DFT results

ZrB2 (P6/mmm), AlB2-type structure, in tension along [10-10], other stresses relaxed by r2SCAN -> bond length d of the most stretched B–B pair at a tensile strain of 10% 2.160 Å, bond length d of the most stretched B–B pair at a tensile strain of 12.5% 2.287 Å